Simulation summary

When TiS (α) is measured, the thermal conductivity is 4.81 W/(m K).
Task: estimate the DFT-r2SCAN result for TiS (titanium(II) sulfide) (P6₃/mmc) (calculated at 300 K) (remark: metallic, and in good metals electrons carry most of the heat; the lattice part leaves out scattering by electrons, so may be too high).
Answer: electronic thermal conductivity by Wiedemann Franz at 300 K 14 W/(m K), lattice thermal conductivity (a) 21 W/(m K), lattice thermal conductivity (b) 21 W/(m K) and lattice thermal conductivity (c) 33 W/(m K)

Task: estimate the DFT-r2SCAN result for B19 WIr (calculated at 300 K) (remark: metallic, and in good metals electrons carry most of the heat; the lattice part leaves out scattering by electrons, so may be too high).
Answer: electronic thermal conductivity by Wiedemann Franz at 300 K 62 W/(m K), lattice thermal conductivity (a) 42 W/(m K), lattice thermal conductivity (b) 57 W/(m K) and lattice thermal conductivity (c) 25 W/(m K)